| Formula | Symmetry | Theory | E_form [eV/atom] |
|---|---|---|---|
| NbBaS₃ | P6₃/mmc | r2SCAN+rVV10 | -1.77 |